ordered HfSn0.5Si0.25Ge0.25O4 in P-4m2
functional: DFT-PBE
conduction-band effective mass: 0.47 m0

ordered W0.5Mo0.5Te0.5S0.5Se in Pm
functional: revTPSS
remark: doubtful
conduction-band effective mass: 0.56 m0

BN in Fmm2
functional: DFT (LDA)
conduction-band effective mass: 0.47 m0

ordered Al0.5In0.5P0.5As0.25Sb0.25 in Pmm2
functional: DFT-PBEsol
conduction-band effective mass: 0.10 m0

Zr2HfLa4O12 in R-3
functional: DFT-PBEsol
conduction-band effective mass: 1.38 m0

BiSb5Te9 in Cm, 2D form, 2 layers
functional: PBE+D3(BJ)
conduction-band effective mass: 0.09 m0

SnZrGe4Si2O16 in Cm
functional: DFT-PBE
conduction-band effective mass: 0.31 m0

ZnSiN2 in R3m
functional: DFT-PBE
conduction-band effective mass: 0.20 m0

ZrGe2Si3N8 in R-3m
functional: revPBE
conduction-band effective mass: 0.23 m0

ordered In0.125Ga0.625Al0.25P0.75Sb0.25 in Fmm2
functional: SCAN
conduction-band effective mass: 0.13 m0

3R-MoSSe in R3m, sheet, 2 layers
functional: DFT-r2SCAN
conduction-band effective mass: 0.54 m0

ordered Hf0.5Zr0.5GeO4 in Pm
functional: DFT-PBEsol
conduction-band effective mass: 0.70 m0

ordered Cd0.25Mg0.5Zn0.25Te in Pm
functional: DFT (LDA)
conduction-band effective mass: 0.12 m0

ordered Na0.5Li0.5TaO3 in R3
functional: DFT-PBEsol
conduction-band effective mass: 2.41 m0

As2S3, 2D form
functional: DFT (LDA)
conduction-band effective mass: 0.87 m0

rock salt NaF
functional: DFT-r2SCAN
conduction-band effective mass: 0.57 m0

ordered Zn0.6Cd0.4S0.6Se0.4 in Cm
functional: DFT-PBE
conduction-band effective mass: 0.11 m0

AlGa2B2P5 in R3m
functional: PBE+D3(BJ)
remark: doubtful
conduction-band effective mass: 0.44 m0

AlScY2O6 in R-3
functional: DFT (LDA)
conduction-band effective mass: 0.82 m0

ordered AlP0.25As0.75 in Pm
functional: revPBE
remark: doubtful
conduction-band effective mass: 0.30 m0

ordered Ga0.5AlIn0.5O3 in R3
functional: DFT-PBEsol
conduction-band effective mass: 0.29 m0

ordered In0.75Ga0.25Te0.375Se0.625 in Pm
functional: r²SCAN+D3(BJ)
conduction-band effective mass: 0.12 m0

α-SnSe in Pnma, sheet, 2 layers
functional: rev-vdW-DF2
conduction-band effective mass: 0.14 m0

ordered W0.75Mo0.25SeTe0.25S0.75 in Pm
functional: r²SCAN+rVV10
remark: doubtful
conduction-band effective mass: 0.64 m0